1. rhombohedral Th3PaC4 [R-3m, #166]: r²SCAN ρ 10.87 g/cm^3, decomposition energy ΔEd (compound minus competing phases) -4 meV atom⁻¹, energy of cohesion 7.28 eV per atom, total DOS at the Fermi energy 0.31 per eV per atom
2. Pt2GeS6 [P-31m]: r2SCAN+rVV10 magnetization M 0.00 Bohr magnetons per atom
3. TaGe2 [P6222], (0001) surface: r²SCAN surface energy σ 1.85 J/m²
4. monoclinic YOF (yttrium oxyfluoride) [P2/c, #13], (011) slab: r²SCAN (remark: may be polar) surface energy σ 1.21 J/m²
5. Ba4CaTiNb2O12 [R3m]: r²SCAN cell volume per atom 14.3 A^3/atom
6. tetragonal K2MgH4 [I4/mmm, #139]: r2SCAN+rVV10 bulk modulus 26 GPa
7. tetragonal W2B (ditungsten boride) [P42/mnm, #136]: r²SCAN formation energy 0.15 eV per atom [expt.: W2B (I4/mcm): formation enthalpy = -87 kJ/mol (single crystal)]
8. monoclinic Cd2In6Sn2AsP9 [P2, #3]: HSE06 computed minimum vertical gap between the valence and conduction bands 1.08 eV
9. orthorhombic Ba2CrO4 [Pnma, #62]: r2SCAN+U ρ 5.47 g/cm^3, decomposition energy ΔEd (compound minus competing phases) -24 meV atom⁻¹
10. cubic La4As3 [I-43d, #220]: r2SCAN+rVV10 cell volume per atom 27.6 A^3/atom
11. ScCoAlB6 [Pmma]: r²SCAN cell volume per atom 8.5 A^3/atom
12. niobium gallium carbide MAX phase [P63/mmc, #194], spin-orbit: if heavy: r²SCAN minimum over directions of the phonon-limited resistivity ρ at room temperature (r2SCAN, with SOC correction if any) 18.55 μΩ·cm, r2SCAN electrical resistivity anisotropy ratio (max/min, including any SOC correction) 2.77, r2SCAN Ziman electron-phonon resistivity at 77 K, SOC-corrected where applicable 2.91 μΩ·cm, (1/ρ)(dρ/dT) of the phonon-limited resistivity at room temperature in r2SCAN with any SOC correction 0.400 % per K, r2SCAN Drude scattering time τ of electrons at room temperature, including any SOC correction 9.9 fs, r2SCAN plasma energy including any spin-orbit correction 4.58 eV
13. cubic Cd6Sn5As12 [I-43m, #217]: r2SCAN+rVV10 formation energy 0.03 eV per atom
14. tetragonal KBaNb2O5F [P4/mmm, #123]: r²SCAN computed band gap 0.00 eV
15. tetragonal Sr2NbO4 [I4/mmm, #139], wavelength: 633, thickness: 10: PBEsol, from the optical spectrum free-carrier plasma energy 3.09 eV
16. tetragonal BaPb4O5(001) surface [P4/n, #85]: r²SCAN ionization potential (IP) 3.94 eV